Simulation summary

formula & space group & method & remark & ΔEf [eV/atom] \\
\hline
In2GaAlAs3P & Cm & WC & doubtful: it includes the strain energy of another functional's geometry & -0.3 \\
CaAgIn & I4/mmm & r²SCAN & - & -0.4 \\
Ge7C & Pmm2 & LDA & - & 0.3 \\
LiLuSTe & P3m1 & PBEsol & - & -1.5 \\
As4Se5 & P21/m & MS0 & doubtful: it includes the strain energy of another functional's geometry & -0.1 \\
LaAg2Pt3 & Cmmm & BEEF-vdW & - & -0.5 \\
TaRuC & P-62m & MS0 & - & 0.2 \\
ZrSi2C3 & Imm2 & SCAN+rVV10 & - & -0.2 \\
KLiHgF6 & P312 & PET-MAD-S 1.6 (machine-learned potential) & - & -2.0 \\
CsRbK2Au2Bi2 & Pm & mBEEF & - & -0.5 \\
SrOsRuO6 & P312 & RPA@r²SCAN & - & -1.5 \\
W6B3C & Amm2 & MACE-MPA-0 (machine-learned potential) & - & -0.1 \\